DFT results

PdAg₇ [#225] by r²SCAN => mean Bader basin volume V_Bader of Pd 17.7 Å^3, mean Bader basin volume V_Bader of Ag 16.8 Å^3
ZrTiNi2 [R-3m] by r²SCAN => mean Bader basin volume V_Bader of Zr 14.6 Å^3, mean Bader basin volume V_Bader of Ti 10.8 Å^3, mean Bader basin volume V_Bader of Ni 18.0 Å^3
IrPdZn₆ [#25] by r²SCAN => mean Bader basin volume V_Bader of Ir 20.1 Å^3, mean Bader basin volume V_Bader of Pd 17.6 Å^3, mean Bader basin volume V_Bader of Zn 12.1 Å^3
C₁₄H₁₂CuN₂O₈S₂ [#2] by r²SCAN+rVV10 => mean Bader basin volume V_Bader of N 12.9 Å^3, mean Bader basin volume V_Bader of H 4.7 Å^3, mean Bader basin volume V_Bader of Cu 9.8 Å^3, mean Bader basin volume V_Bader of C 10.0 Å^3, mean Bader basin volume V_Bader of O 16.6 Å^3, mean Bader basin volume V_Bader of S 5.7 Å^3